Task: estimate the r²SCAN result for tetragonal Ba2Pd4ZnGa3 (P-4m2, no. 115).
Answer: per-atom electron population of the occupied Ba(5p) states 5.9, Ba 5p-band center vs. EF (occupied states) -13.46 eV, per-atom electron population of the occupied Pd(4d) states 9.4, Pd 4d-band center vs. EF (occupied states) -3.17 eV, per-atom electron population of the occupied Zn(3d) states 10 and Zn 3d-band center vs. EF (occupied states) -7.34 eV